{"compound": "HfSn3S4Se4", "space_group": "Cm", "method": "MACE-MPA-0+D3(BJ) (machine-learned potential)", "remark": "without LO-TO splitting", "highest Γ-point phonon frequency [cm-1]": 300}